DFT results

Sr2RhPtZn6 in Fm-3m; r2SCAN meta-GGA; calculated band gap with spin-orbit coupling 0.00 eV
Sr3Au4In in Immm, #71; r2SCAN meta-GGA; permittivity at 633 nm (ε1) -5.5; permittivity at 633 nm (ε2) 7.4
ZrS2Br12 in R-3m; r²SCAN+rVV10 shifted to the HSE06 gap; calculated onset above band gap 0.20 eV; onset of direct absorption at 10 per μm 2.94 eV; direct absorption at 589 nm 0.00 per μm; efficiency of an ideal solar cell 0.5 μm thick by direct absorption 7.1 %
Ti10Sb6P in P-31m; r2SCAN meta-GGA; bulk modulus 126 GPa
PuCu2 in Imma; r2SCAN meta-GGA; formation energy -0.10 eV/atom
Ni4Pt3 in I4/mmm; r2SCAN meta-GGA; unscreened plasma energy of free electrons 6.46 eV; least unscreened plasma energy over polarisations 5.40 eV; plasmonic quality −ε1/ε2 at 633 nm 0.89; sunlight absorbed by an opaque piece 25 %; daylight through a 10 nm film 22 %; width of hyperbolic range 0.00 eV
AgAlS2 in Pna2_1, #33; r2SCAN meta-GGA; bulk over shear modulus 3.29; longitudinal sound speed 5.01 km/s; transverse sound speed 2.33 km/s; mean sound speed 2.62 km/s; Debye temperature 282 K; minimum lattice thermal conductivity 0.70 W/(m K)
V3Co2Rh3 in Pmmm, #47; r2SCAN meta-GGA; mean Bader charge (V) 1.05 e; mean Bader charge (Co) -0.30 e; mean Bader charge (Rh) -0.85 e